DFT results

FePt (R-3m) was studied in revPBE (remark: doubtful: it includes the strain energy of another functional's geometry), where its E − E(CsCl-type) equals -51.69 meV atom⁻¹.
Within MACE-MPA-0 (machine-learned potential), YScSi2O7 (C2) (C2 order with 100% unlike pairs) is found to have an atomic volume of 13 Å³/atom.
Within MACE-MPA-0+D3(BJ) (machine-learned potential), ordered SnS0.5Se1.5 (P-3m1) (pressure: 0.5 GPa) is found to have an atomic volume of 24 Å³/atom.
Within PET-OMat-S (machine-learned potential), B20 AlPt is found to have an atomic volume of 15 Å³/atom.
Within DFT (PBE), AlGaInP3 (P3m1) is found to have a CBM effective mass of 0.12 m_e.
Ge3N8Si2Sn (Pm) was studied in SevenNet-0 (machine-learned potential), where its lowest zone-center optical phonon frequency (negative if imaginary) equals 76.62 cm^-1.
Within DFT-LDA, Cu2SeTe (P-6m2) (remark: without LO-TO splitting) is found to have a top zone-centre optical mode of 198 cm^-1.
Within DFT (PBEsol), In3CuSn (Cm) is found to have a formation energy per atom of 0.1 eV/atom.